With HSE06, we obtain for a (10-10) slab of N2 O1 Ti6 (P-31m, #162) (8.9 Å thick film) a mean density of states in a window of roughly ±0.2 eV centred on E<sub>F</sub> of 0.409 states/eV per atom.
Calculations on a (110) film of ZrTaRu (about 11 Å thick, with Rh for the outermost Ru) with r²SCAN yield a mean density of states in a window of roughly ±0.2 eV centred on E<sub>F</sub> of 0.762 states/eV per atom.
With r²SCAN+SOC, we obtain for a (11-20) slab of Al1 Ba1 Mg1 Pd1 (R3m, #160) (11.2 Å thick film) a mean density of states in a window of roughly ±0.2 eV centred on E<sub>F</sub> of 0.719 states/eV per atom.
With r²SCAN, we obtain for a (11-20) slab of C3 N1 Nb2 Ti2 (R-3m, #166) (4.6 Å thick film) a mean density of states in a window of roughly ±0.2 eV centred on E<sub>F</sub> of 0.467 states/eV per atom.
Calculations on a (110) slab of Al1 Ru2 Sc3 (P4/mmm, #123) (6.9 Å thick film) with SOGGA yield a mean density of states in a window of roughly ±0.2 eV centred on E<sub>F</sub> of 0.852 states/eV per atom.
Calculations on a (110) slab of N3 Nb1 Ti1 Zr1 (I4mm, #107) (8.8 Å thick film) with WC yield a mean density of states in a window of roughly ±0.2 eV centred on E<sub>F</sub> of 0.406 states/eV per atom.
With r²SCAN-L, we obtain for a (100) slab of Co2 Ge2 Zr1 (I4/mmm, #139) (7.5 Å thick film) a mean density of states in a window of roughly ±0.2 eV centred on E<sub>F</sub> of 1.090 states/eV per atom.
Calculations on a (10-10) slab of Ir1 La1 Sn1 (P-62m, #189) (12.9 Å thick film) with r²SCAN+SOC yield a mean density of states in a window of roughly ±0.2 eV centred on E<sub>F</sub> of 0.714 states/eV per atom.
With r²SCAN+rVV10, we obtain for the (100) surface of WMoC2 (Imm2) (4.3 Å film) a mean density of states in a window of roughly ±0.2 eV centred on E<sub>F</sub> of 0.671 states/eV per atom.
With LDA, we obtain for a (11-20) slab of Ba1 Cu2 Si2 Sr1 (P-3m1, #164) (8.2 Å thick film) a mean density of states in a window of roughly ±0.2 eV centred on E<sub>F</sub> of 0.828 states/eV per atom.
With HISS, we obtain for Co5 Ga4 Mg1 (P4/mmm, #123) a mean density of states in a window of roughly ±0.2 eV centred on E<sub>F</sub> of 0.164 states/eV per atom.
Calculations on Au3 Ga1 Sn1 (P2<sub>1</sub>/m, #11) with r²SCAN yield a mean density of states in a window of roughly ±0.2 eV centred on E<sub>F</sub> of 0.329 states/eV per atom.